Calculated properties

Task: estimate the r²SCAN result for Ag6In (space group C2/m).
Answer: ΔH_f -0.03 eV per atom

Task: estimate the HISS result for Cd2Hg3Te5 (space group R3m) (-2% biaxial strain in the (0001) plane).
Answer: V/N 33.8 Å3/atom

Q: What does AM05+SOC give for AlCo2Ni (space group P4/mmm)?
A: The theoretical E_gap is 0.00 eV.

Q: What does optPBE-vdW give for C3Ge3Si2 (space group Pmm2)?
A: The V/N is 14.8 Å3/atom.